{"formula": "Ir5Ta3", "sg": "Cmmm, orthorhombic", "case": "Ag atom occupying an Ir lattice site (Ag(Ir)) (site 1 of 3), site fraction 1/20", "xc": "r2SCAN meta-GGA", "unit-cell edge length a [angstrom]": 7.696, "unit-cell edge length b [angstrom]": 8.091, "cell length c [angstrom]": 3.989, "⟨d⟩ from the doped site to its 12 NNs [angstrom]": 2.837, "ΔV_atom/V_atom [%]": 0.543}
{"formula": "Cu2CrS4", "sg": "P-42m", "case": "sheet, 2 layers", "xc": "mTASK", "electron affinity (EA) [eV]": 5.00}
{"formula": "Sc2YCaSe4", "sg": "P2/m, monoclinic", "case": "neutral Y self-interstitial (Y(i)), 32-atom cell, chemical potentials of the pure elements", "xc": "r2SCAN+SOC", "remark": "doubtful: it includes the strain energy of another functional's geometry", "formation energy E_f [eV]": 4.18}
{"formula": "CuMgP", "sg": "F-43m, cubic", "xc": "DFT (PBEsol)", "volume per atom [Å3/atom]": 16.1}
{"formula": "Pb2Cd6Se5Te3", "sg": "P1", "case": "neutral Se-on-Pb antisite (next to 4 Se and 1 Te), 32-atom cell, from the pure elements", "xc": "r2SCAN meta-GGA", "formation energy E_f [eV]": 1.61}
{"formula": "Al9CaSr2", "sg": "R-3m, rhombohedral", "xc": "rev-vdW-DF2", "DOS within ~0.4 eV of E_F [states/eV per atom]": 0.400}
{"formula": "Ti2ZrHf2S10", "sg": "P-3m1, trigonal", "case": "neutral F in an interstitial position (F(i)), 45-atom cell, chemical potentials of the pure elements", "xc": "SevenNet-l3i5+D3(BJ) (machine-learned potential)", "formation energy E_f [eV]": -1.41}
{"formula": "SnHfNb2S8", "sg": "P2/m", "case": "neutral Sn-on-S antisite (next to 1 Nb and 2 Sn), 24-atom cell, from the pure elements", "xc": "HSE06+D3(BJ)", "remark": "doubtful: it includes the strain energy of another functional's geometry", "formation energy E_f [eV]": 1.20}
{"formula": "Pd6Ag5Bi", "sg": "Cmmm", "xc": "r2SCAN meta-GGA", "unit-cell edge length a [angstrom]": 4.266, "unit-cell edge length b [angstrom]": 12.71, "cell length c [angstrom]": 7.364, "density ρ [g/cm3]": 11.54, "average distance from each atom to its closest neighbor [angstrom]": 2.775, "closest atom–atom distance [angstrom]": 2.751}
{"formula": "NiCo3Ti4", "sg": "Amm2, orthorhombic", "xc": "DFT (PBEsol)", "B_0 [GPa]": 184}
{"formula": "SbTeBr", "sg": "P3m1, trigonal", "xc": "r2SCAN+D3(BJ)", "unit-cell edge length a [angstrom]": 4.183, "cell length c [angstrom]": 6.573, "density ρ [g/cm3]": 5.490, "average distance from each atom to its closest neighbor [angstrom]": 2.987, "mean interlayer distance [angstrom]": 6.573}
{"formula": "(11-20)-oriented GaRaAs surface", "sg": "P3m1, trigonal", "case": "film 10.9 angstroms in thickness", "xc": "HISS", "calculated E_g [eV]": 0.47}
{"formula": "(11-20)-oriented PdIrRu surface", "sg": "P3m1, trigonal", "case": "film 5.4 angstroms in thickness", "xc": "r2SCAN meta-GGA", "average distance from each atom to its closest neighbor [angstrom]": 2.569, "slab thickness between the outermost nuclei [angstrom]": 4.200, "closest atom–atom distance [angstrom]": 2.507}
{"formula": "lithium niobite (LiNbO2)", "case": "Ru atom occupying a Nb lattice site (Ru(Nb)), site fraction 1/8", "xc": "r2SCAN+D3(BJ)-ATM", "ΔE_sub [eV]": 5.47}
{"formula": "Cr2FeKO8", "sg": "C2/m, monoclinic", "xc": "DFT (PBEsol)", "remark": "not the ground state", "highest spin magnetic moment among all atomic sites [μ_B]": 3.735}
{"formula": "(110)-oriented SnFeMn2 surface", "sg": "F-43m, cubic", "case": "film 4.2 angstroms in thickness", "xc": "HISS", "remark": "doubtful", "work function φ [eV]": 4.17}